{"compound": "bare Ge(100), with buckled dimers (p(2×2))", "system": "band of the symmetric C-H stretch of CH3 bonded to Si (3 modes per cell) at the reacting site after the step SiMe3(NMe2) → SiMe3* + NMe2*, 1.3 nm² cell", "method": "r²SCAN+rVV10", "remark": "the product may have lower forms", "harmonic wavenumber of the band's lowest mode [cm-1]": 2989, "harmonic wavenumber of the band's highest mode [cm-1]": 3008}
{"compound": "gas-phase dissociative electron attachment e⁻ + PtCp2 → PtCp + Cp⁻", "method": "r²SCAN-D4//ωB97X-D3(BJ)", "remark": "not checked against measurements", "thermochemical threshold energy at 0 K [eV]": 1.57}
{"compound": "alpha-quartz silicon dioxide", "system": "defect pair of an Al-on-Si substitution and a Sn-on-Si substitution, total magnetization (μB): 1 for q = 0, 0 for q = -1", "method": "HISS", "remark": "the pair isn't bound at some charges; such values missed their lab check", "vertical emission energy if radiative (electron capture at charge 0) [eV]": 5.28, "vertical photoionization energy (electron release from charge -1) [eV]": 8.15, "vertical emission energy if radiative (hole capture at charge -1) [eV]": 0.82, "vertical photoionization energy (hole release from charge 0) [eV]": 3.69}
{"compound": "triniobium aluminide", "space_group": "Pm-3n", "system": "freestanding (110) thin film (t = 1.01 nm), 11-atomic-layer slab, both surfaces Nb-terminated, unrelaxed spacing of 0.92 Å to the subsurface Al layer, T = 300 K, transport along [001]", "method": "r2SCAN", "remark": "not checked against measurements; magnetic here, unlike the bulk, perhaps spuriously; functionals differ widely on its moments; another spin state competes", "ballistic conductance per width (Fermi level shifted by -0.2 eV) [G₀/nm]": 5.92, "ballistic conductance per width (Fermi level shifted by -0.1 eV) [G₀/nm]": 6.25, "ballistic conductance per width (Fermi level shifted by +0.1 eV) [G₀/nm]": 5.51, "ballistic conductance per width (Fermi level shifted by +0.2 eV) [G₀/nm]": 4.46}
{"compound": "Ge-H bond oxidation by H2O2 with NH3 in aqueous solution, GeH2(GeH3)-H cluster model of germanium", "system": "3 additional explicit water molecules, 1 M preassociated etchant, single-step oxidation", "method": "B3LYP-D4/C-PCM", "remark": "this method missed its lab check; B3LYP-D4 and ωB97M-V disagree, so the saddle may be misplaced; ωB97M-V's barriers for Ge and SiGe are far above those from measured etch rates", "Gibbs energy rise at 25 °C (between the two points that set ωB97M-V's barrier) [kJ/mol]": 121.9}
{"compound": "a-GaZnO (Ga:Zn = 2:1)", "system": "O atom (bonded to 2 Ga and 2 Zn; 3.64 Å from the defect) at interstitial H (charge -1; as a hydroxyl; nearest metals Ga at 2.5 Å, Zn at 2.5 Å, Ga at 2.5 Å, Ga at 2.7 Å and Ga at 2.8 Å)", "method": "LAK on r²SCAN geometries", "remark": "such values missed their lab check; a learned potential made the glass; metals trap two of the electrons", "quadrupole coupling C_Q of ¹⁷O [MHz]": 2.63}
{"compound": "pristine Cu2O(111)", "system": "O atom (in C2F3O2; bonded to C, and to Cu of the surface) of reacted CF3COOH (split into C2F3O2 (on Cu) and H (on O)), 0.81 nm⁻² coverage", "method": "r²SCAN on r²SCAN+rVV10 geometries", "remark": "another termination may be more stable; the surface is metastable, as it has a lower form; includes a rearrangement of the slab; other products may be lower", "Bader charge of O (ground state) [e]": -1.20, "Bader charge of O (with the core hole, counting its charge) [e]": -0.71, "adsorbate's gain of Bader electrons with the core hole (which overstates the charge transfer)": 0.23}
{"compound": "a-Al2O3 surface at a coverage of 7.2 OH/nm²", "system": "band of the O-H stretch of OH bonded to Al (the lower in wavenumber of 2 such; one mode per cell) at the reacting site before the step O-H* + HfCl4 → O-HfCl3* + HCl, in-plane cell area of 1.1 nm²", "method": "rev-vdW-DF2", "remark": "such values missed their lab check in r2SCAN+rVV10; one small patch, and a learned potential made the glass; other bonds also changed, which the equation doesn't show", "harmonic wavenumber [cm-1]": 3722}
{"compound": "reaction Ru(EtCp)2* → Ru(cyclo[C(CHCH3)CHCHCHCH])(EtCp)* + H* on Al-terminated RuAl(100) precovered with 4.3 C2H5 per nm²", "system": "in-plane cell area 1.61 nm²", "method": "rev-vdW-DF2", "C-H distance in the transition state (breaking bond) [Å]": 1.56, "magnitude of the transition state's imaginary frequency (rigid slab) [cm-1]": 1314, "net Bader charge on the adsorbate in the transition state [e]": -0.61, "zero-point correction to the forward barrier [eV]": -0.17}
{"compound": "ruthenium monosilicide", "space_group": "Pm-3m", "system": "(110)[1-11] shear loading, all other σij = 0", "method": "r2SCAN", "remark": "past the first instability in r2SCAN", "true shear stress (at 14% shear strain) [GPa]": 17.1, "true shear stress (at 17.5% shear strain) [GPa]": 18.8, "true shear stress (at 19.8% shear strain) [GPa]": 19.0, "true shear stress (at 21% shear strain) [GPa]": 18.9, "true shear stress (at 22.8% shear strain) [GPa]": 18.6, "true shear stress (at 24.5% shear strain) [GPa]": 18.1}
{"compound": "BAs (F-43m) with Si on 6.25% of the B sites (2.3×10²¹ cm⁻³)", "system": "periodic array of neutral dopants, at the undoped r2SCAN lattice, no spin-orbit coupling", "method": "r2SCAN", "remark": "not checked against measurements", "dopant scattering potential for electrons (rms matrix element times cell volume, between states 1.31 Å⁻¹ apart and 0.22 eV from the band edge) [eV Å³]": 27}
{"compound": "reactant complex of the gas-phase protolysis Rh(hfac)(CO)2 + N2H4 → Rh(NH2NH)(CO)2 + Hhfac", "system": "singlet; Hhfac: hexafluoroacetylacetone (enol), hfac: hexafluoroacetylacetonate", "method": "ωB97M-V//ωB97X-D3(BJ)", "remark": "not checked against measurements", "enthalpy at 298 K relative to the separated reactants [kJ/mol]": -34.0}
{"compound": "wurtzite gallium(III) nitride", "system": "As in an interstitial position, charge state +3, free-carrier scattering neglected, defect concentration 1 × 10²⁰ cm⁻³, directionally averaged", "method": "r²SCAN + T-matrix and Boltzmann transport", "remark": "this method missed its lab check on dopants that give free carriers; the defect's scattering is probably a little low", "lattice thermal conductivity at 300 K (with only the defect's force-constant change, as if it had no mass) [W/(m K)]": 65.5}
{"compound": "oxygen-deficient antipolar Pbca Hf0.5Zr0.5O2 with cation fractions of 3.12% Al and 3.12% Sc compensated by vacancies at 1.56% of the oxygen positions", "system": "relaxed lattice parameters and positions (zero stress), one Hf15Zr15AlScO63 SQS, no configurational averaging", "method": "HSE06 on r²SCAN+rVV10 geometries", "remark": "not checked against measurements", "computed band gap (counting any defect levels) [eV]": 5.37}
{"compound": "oxygen interstitial near the heterointerface of an amorphous SiO2 film on amorphous InGaZnO4", "system": "6.2 Å into the amorphous SiO2 from interface 2, bonded to 1 O + 1 Si at charge 0", "method": "HSE06", "remark": "one site in one model", "net spin moment (charge state 0) [μB]": 0.00, "length of the O atom's shortest bond, to O (charge state 0) [Å]": 1.443, "intrinsic atomic orbital (IAO) charge of the O atom (charge state 0) [e]": -0.48}
{"compound": "reaction CuO(iPr-amd)* → CuO* + iPr-amd* on Cu(111)", "system": "iPr-amd: N,N'-diisopropylacetamidinate", "method": "r²SCAN+rVV10//rev-vdW-DF2", "remark": "the same calculation in rev-vdW-DF2 missed its lab check; the saddle has no imaginary mode on a rigid slab", "activation barrier from the adsorbed reactant [eV]": 0.87}